At the MS1 level, SnSiC (P-3m1) shows a density of states within about 0.2 eV of the Fermi energy of 0.065 states/eV per atom.